1. orthorhombic AlCu3 (space group Pmmn), Cu self-interstitial, open-site interstitial, not a dumbbell, lowest such configuration found, a < b: r2SCAN + dilute-defect thermodynamics with r2SCAN vibrations (remark: not checked against measurements) log10 of the equilibrium defect concentration per lattice site at 400 °C in the stoichiometric crystal -20.1, log₁₀ of the thermal-equilibrium defect concentration per lattice site at 400 °C for an 0.2 at.% Al excess -20.2, log₁₀ of the thermal-equilibrium defect concentration per lattice site at 400 °C for an 0.2 at.% Cu excess -20.0
2. the gas-phase ion-pair formation e⁻ + RhCl(CO) → RhCl⁻ + CO⁺ + e⁻: CCSD(T)//ωB97X-D3(BJ) (remark: not checked against measurements; a ground state's spin is unsure) thermodynamic energy threshold E_thr at 0 K 14.36 eV